{"formula": "AgPtGa8", "sg": "No. 21", "xc": "PBEsol", "remark": "doubtful: the cell and its end members may not have kept one structure", "enthalpy of mixing ΔH_mix from the Ccce end members PtGa4 and AgGa4 [meV atom⁻¹]": 3.830}